Computed values

YScPdAg [Amm2, no. 38] was studied in PET-OMat-S (machine-learned potential), where its G_VRH equals 22.55 GPa, its VRH Young's modulus equals 61.58 GPa, its Poisson's ratio νH in the Hill approximation equals 0.365, its polycrystalline longitudinal sound velocity equals 4.006 km/s, its shear sound speed (polycrystalline) equals 1.845 km/s and its Debye temperature from elastic constants equals 221.5 K.
Sc2NiBi [Amm2] was studied in PET-OMat-S (machine-learned potential), where its G_VRH equals 38.00 GPa, its VRH Young's modulus equals 98.19 GPa, its Poisson's ratio νH in the Hill approximation equals 0.292, its polycrystalline longitudinal sound velocity equals 4.314 km/s, its shear sound speed (polycrystalline) equals 2.338 km/s and its Debye temperature from elastic constants equals 280.0 K.
Within MACE-MPA-0 (machine-learned potential), Ti4C2SSe [P-6m2] is found to have a G_VRH of 123.8 GPa, a VRH Young's modulus of 298.4 GPa, an elastic stiffness coefficient c11 of 341.3 GPa, an elastic stiffness coefficient c12 of 82.90 GPa, an elastic stiffness coefficient c13 of 90.87 GPa and an elastic stiffness coefficient c33 of 308.2 GPa.
Within PET-OMAD-S (machine-learned potential), RuAgCu2 [Pmm2, no. 25] is found to have a G_VRH of 54.09 GPa, a VRH Young's modulus of 147.2 GPa, a Poisson's ratio νH in the Hill approximation of 0.360, a polycrystalline longitudinal sound velocity of 4.867 km/s, a shear sound speed (polycrystalline) of 2.274 km/s and a Debye temperature from elastic constants of 321.4 K.
Within MACE-MPA-0+D3(BJ) (machine-learned potential), CsPbGaCl6 [P312, no. 149] is found to have a G_VRH of 3.45 GPa, a VRH Young's modulus of 9.64 GPa, an elastic stiffness coefficient c11 of 25.19 GPa, an elastic stiffness coefficient c12 of 20.86 GPa, an elastic stiffness coefficient c13 of 11.84 GPa and an elastic stiffness coefficient c33 of 15.63 GPa.
GeBiTe3 [P-31m, no. 162] was studied in rVV10, where its G_VRH equals 12.93 GPa, its VRH Young's modulus equals 33.35 GPa, its elastic stiffness coefficient c11 equals 57.00 GPa, its elastic stiffness coefficient c12 equals 19.47 GPa, its elastic stiffness coefficient c13 equals 16.40 GPa and its elastic stiffness coefficient c33 equals 30.68 GPa.
ordered CdAs0.75P1.25 [P2, no. 3] was studied in PBEsol, where its G_VRH equals 24.84 GPa, its VRH Young's modulus equals 63.92 GPa, its largest normal-mode wavenumber at the simulation cell's Brillouin-zone center equals 434.6 1/cm, its E_mix (ref. CdAs2 and CdP2, both I4122) equals 17.61 meV atom⁻¹, its Poisson's ratio νH in the Hill approximation equals 0.287 and its polycrystalline longitudinal sound velocity equals 4.060 km/s.
Within PET-OMAD-S (machine-learned potential), BiInSe2 [R-3m] is found to have a G_VRH of 15.63 GPa, a VRH Young's modulus of 41.66 GPa, an elastic stiffness coefficient c11 of 68.86 GPa, an elastic stiffness coefficient c12 of 25.95 GPa, an elastic stiffness coefficient c13 of 36.61 GPa and an elastic stiffness coefficient c33 of 44.09 GPa.
Within PET-OMAD-S (machine-learned potential), Ca4PbTeSe4 [I4/m, no. 87] is found to have a G_VRH of 28.28 GPa, a VRH Young's modulus of 70.85 GPa, an elastic stiffness coefficient c11 of 100.7 GPa, an elastic stiffness coefficient c12 of 27.79 GPa, an elastic stiffness coefficient c13 of 15.52 GPa and an elastic stiffness coefficient c33 of 110.3 GPa.
Within PBEsol, SnPb4Se2Te3 [R3m, no. 160] is found to have a G_VRH of 28.92 GPa, a VRH Young's modulus of 72.34 GPa, a Poisson's ratio νH in the Hill approximation of 0.251, a polycrystalline longitudinal sound velocity of 3.297 km/s and a shear sound speed (polycrystalline) of 1.901 km/s.
Within PBEsol, CsZnAs [C2/m] is found to have a G_VRH of 10.75 GPa, a VRH Young's modulus of 27.59 GPa, a Poisson's ratio νH in the Hill approximation of 0.284, a polycrystalline longitudinal sound velocity of 2.730 km/s and a shear sound speed (polycrystalline) of 1.500 km/s.
In4P3Sb [R3m] was studied in PBEsol, where its G_VRH equals 26.34 GPa, its VRH Young's modulus equals 68.65 GPa, its elastic stiffness coefficient c11 equals 97.48 GPa, its elastic stiffness coefficient c12 equals 41.65 GPa, its elastic stiffness coefficient c13 equals 33.91 GPa and its elastic stiffness coefficient c33 equals 109.4 GPa.
CdCN2 (cadmium cyanamide) [C2/m, no. 12] was studied in r2SCAN, where its G_VRH equals 23.72 GPa, its VRH Young's modulus equals 65.90 GPa, its Poisson's ratio νH in the Hill approximation equals 0.389, its polycrystalline longitudinal sound velocity equals 5.246 km/s, its shear sound speed (polycrystalline) equals 2.233 km/s and its Debye temperature from elastic constants equals 317.1 K.
ordered Hg0.2Mg0.8S [I-4m2, no. 119] was studied in PET-MAD-S 1.6+D3(BJ) (machine-learned potential), where its G_VRH equals 18.38 GPa, its VRH Young's modulus equals 49.99 GPa, its elastic stiffness coefficient c11 equals 90.22 GPa, its elastic stiffness coefficient c12 equals 35.51 GPa, its elastic stiffness coefficient c13 equals 53.13 GPa and its elastic stiffness coefficient c33 equals 70.82 GPa.
Within PET-OMat-S (machine-learned potential), Rb2YSbTe4 [P2/m, no. 10] is found to have a G_VRH of 15.65 GPa, a VRH Young's modulus of 38.95 GPa, a Poisson's ratio νH in the Hill approximation of 0.244, a polycrystalline longitudinal sound velocity of 3.095 km/s, a shear sound speed (polycrystalline) of 1.800 km/s and a Debye temperature from elastic constants of 176.3 K.
Ba2Bi2O2Te3 [C2/m, no. 12] was studied in PBEsol, where its G_VRH equals 20.17 GPa, its VRH Young's modulus equals 50.89 GPa, its Poisson's ratio νH in the Hill approximation equals 0.261, its polycrystalline longitudinal sound velocity equals 2.994 km/s, its shear sound speed (polycrystalline) equals 1.702 km/s and its Debye temperature from elastic constants equals 182.6 K.